DFT results

At the r2SCAN+rVV10 level, NaGeBr3 (R3c) shows an atomic volume of 29.6 Å^3/atom.